Calculated properties

compound & symmetry & system & theory & remark & defect formation enthalpy ΔH$_f$ [eV] \\
\hline
Hf$_2$RhAu$_3$ & P4mm, no. 99 & V$_{Au}^{0}$ defect (next to 1 Au, 5 Hf and 4 Rh), 24-atom host supercell, chemical potentials taken from the elemental phases & HSE & doubtful: it includes the strain energy of another functional's geometry & 1.87 \\
TiCrC & R3m, no. 160 & Cr$_{i}^{0}$ defect, 36-atom host supercell, chemical potentials taken from the elemental phases & r2SCAN+rVV10 & - & 3.09 \\
Ta$_2$PdC & R-3m, no. 166 & V$_{C}^{0}$ defect, 28-atom host supercell, chemical potentials taken from the elemental phases & PET-OMat-S (machine-learned potential) & - & 2.31 \\
RhAl$_6$Ge$_2$ & P31m, no. 157 & Rh$_{Ge}^{0}$ defect, 54-atom host supercell, chemical potentials taken from the elemental phases & OFR2 & doubtful: it includes the strain energy of another functional's geometry & -2.27 \\